First-principles data

- ordered Mg0.75Zn0.25O (Pm-3m, cubic), N dopant on an O site, 3d site at (0.5, 0, 0), at the chemical potential limit giving the lowest defect formation energy: r2SCAN with HSE06 band edges formation energy with Fermi level at valence band top (charge 0) 3.05 eV, formation energy with Fermi level at valence band top (charge -1) 4.65 eV
- BiCoSe (P213, cubic), F dopant on a Se site, under the most favorable growth conditions for the defect: r2SCAN with HSE06 band edges formation energy with Fermi level at valence band top (charge +1) 1.40 eV, formation energy with Fermi level at valence band top (charge 0) 2.19 eV
- M'-YTaO4 (P2/c), interstitial Ta, in the growth that favours it most: r2SCAN with HSE06 band edges formation energy with Fermi level at valence band top (charge -1) 9.61 eV
- CuGaOS (P21/c, monoclinic), Mg dopant on a Cu site, under the most favorable growth conditions for the defect: r2SCAN with HSE06 band edges formation energy with Fermi level at valence band top (charge +1) 1.39 eV, formation energy with Fermi level at valence band top (charge 0) 2.69 eV
- t-zirconium dioxide, Mo dopant on a Zr site, under the most favorable growth conditions for the defect: r2SCAN with HSE06 band edges formation energy with Fermi level at valence band top (charge +2) -5.13 eV, formation energy with Fermi level at valence band top (charge +1) -2.23 eV, formation energy with Fermi level at valence band top (charge 0) 0.92 eV, formation energy with Fermi level at valence band top (charge -1) 6.01 eV, formation energy with Fermi level at valence band top (charge -2) 11.38 eV
- ordered Mg0.125Zn0.875O (Cm, monoclinic), Li dopant on a Zn site, lattice site 2a (0.58 0 0.67), growth environment most favourable for its incorporation: r2SCAN with HSE06 band edges (remark: further charges may be stable) formation energy with Fermi level at valence band top (charge +1) 2.07 eV, formation energy with Fermi level at valence band top (charge 0) 1.62 eV, formation energy with Fermi level at valence band top (charge -1) 2.19 eV
- barium magnesium fluoride (Cmc21, orthorhombic), interstitial Mg, under the most favorable growth conditions for the defect: r2SCAN with HSE06 band edges (remark: further charges may be stable) formation energy with Fermi level at valence band top (charge +2) -12.74 eV, formation energy with Fermi level at valence band top (charge +1) -4.79 eV, formation energy with Fermi level at valence band top (charge 0) 4.09 eV
- RbDyO2 (R-3m), Pr on Dy's site, in the growth that favours it most: r2SCAN with HSE06 band edges formation energy with Fermi level at valence band top (charge 0) 0.12 eV, formation energy with Fermi level at valence band top (charge -1) 5.57 eV